First-principles data

bare Ta(110), Cl atom (in Cl4Ta; bonded to Ta, and to 2 Ta of the surface; one of 2 alike) of the adsorbed product of the step TaCl5 → TaCl4* + Cl*, coverage 0.81 per nm²
functional: r2SCAN+rVV10
remark: the product may have lower forms
Cl-Ta bond distance: 2.51 Å
shortest Cl(adsorbate)–Ta(surface) bond length: 2.64 Å
longest adsorbate–surface Cl–Ta bond: 2.73 Å
Δz above the uppermost heavy atom of the adsorbate-free surface: 2.4 Å

bare (0001)-oriented cobalt surface, Cl atom (bonded to Ta) of intact adsorbed TaCl5, coverage 1.19 per nm²
functional: r2SCAN+rVV10
Cl-Ta bond distance: 2.36 Å
Δz above the uppermost heavy atom of the adsorbate-free surface: 4.5 Å